compound	space group	theory	remark	E_form [eV per atom]
MgP2TiSe6	C2	r2SCAN+D3(BJ)	not the ground state; doubtful: it includes the strain energy of another functional's geometry	-0.66
Ga2AsBi	P3m1	PBEsol	-	-0.07